Computed values

With r²SCAN, we obtain for tetragonal Ag2AuZn (P4/mmm) a principal EFG component Vzz at the Au site of -8.50 ×10²¹ V/m², an asymmetry parameter η of the Au EFG tensor of 0.00, a magnitude of the Au quadrupole coupling constant of 112 MHz and a highest zero-field quadrupole resonance frequency of the Au nuclei of 56.2 MHz.
Calculations on CoNiPd4 (C2/m) with r²SCAN yield a principal EFG component Vzz at the Co site of -4.38 ×10²¹ V/m², an asymmetry parameter η of the Co EFG tensor of 0.52, a magnitude of the Co quadrupole coupling constant of 44.4 MHz, a highest zero-field quadrupole resonance frequency of the Co nuclei of 9.25 MHz, a principal EFG component Vzz at the Ni site of 1.45 ×10²¹ V/m² and an asymmetry parameter η of the Ni EFG tensor of 0.72.
Calculations on Zr3NiIrPtAl3 (P-6) with r²SCAN yield a principal EFG component Vzz at the Pt site of 42.1 ×10²¹ V/m² and an asymmetry parameter η of the Pt EFG tensor of 0.00.
With r2SCAN+rVV10, we obtain for orthorhombic CdTlSb (Pnma) a principal EFG component Vzz at the Sb site of -2.30 ×10²¹ V/m² and an asymmetry parameter η of the Sb EFG tensor of 0.13.